Simulation summary

Q: What does HSE06 give for Na2CdSnS4 (Pmn2_1)?
A: The magnetic moment per atom is 0.00 Bohr magnetons per atom.

Q: What does HSE06 give for BaSr3Ti4O12 (P4/mmm)?
A: The magnetic moment per atom is 0.00 Bohr magnetons per atom.

Q: What does r²SCAN+rVV10 give for Pd3Se4 (Fd-3m)?
A: The magnetic moment per atom is 0.00 Bohr magnetons per atom.

Task: estimate the r2SCAN result for HoVO4 (I41/amd) (remark: 4f moments left out).
Answer: magnetic moment per atom 0.00 Bohr magnetons per atom